Calculations on LaBa2TaO6 (C2/m) with PBEsol yield a mean bond length between the Ba site and its 4 nearest neighbours of 2.763 Å.